Computed values

formula; space group; functional; remark; alloy formation enthalpy from the R3c parent compounds ZnZrO3 and ZnHfO3 [meV per atom]
ordered ZnHf0.5Zr0.5O3; R3; DFT (PBE); doubtful: it includes the strain energy of another functional's geometry; 0.282